[PBEsol on HSE06 geometries] diamond cubic Si, substitutional Cl atom, charge 0, spin 1/2, about C1 symmetry, nucleus: Si with 4 Si at 2.35 to 2.36 Å, 3.63 Å from the atom with the most spin (remark: may be spin-contaminated): Voronoi spin population of the atom = 0.025 electrons
[PBEsol] OH-terminated α-cristobalite SiO2(101) with 4.9 single Si-OH groups per nm², band of the bend of CH bonded to two C and Ru (mixed with the C-C stretch of CH bonded to two C and Ru; the 4th highest in wavenumber of 6 such; 2 modes per cell) at the reacting site after the step O-H* + RuCpEt(CO)2 → O-Ru(C5H5)(CO)2* + C2H6, cell area 1.6 nm² (remark: not checked against measurements; the product may have lower forms): absolute IR intensity A per cell (E-field perpendicular to the surface) = 13 km/mol
[RPBE//rev-vdW-DF2] surface reaction MoOBr(a) → MoBr(a) + O(a) on the Si termination of hexagonal MoSi2(10-11) (remark: this method puts whole depositions too far uphill): reaction energy relative to isolated adsorbed species, without coadsorbate interactions = -0.38 eV
[LAK on r2SCAN geometries] amorphous InZnO_x (In/Zn = 2/1), In atom (bonded to 5 O at 2.02 to 2.30 Å), defect-free, melt-quenched sample 7 (remark: such values missed their lab check, which had only other elements; a learned potential made the glass): ¹¹⁵In quadrupole coupling C_Q (eQV_zz/h) = -211 MHz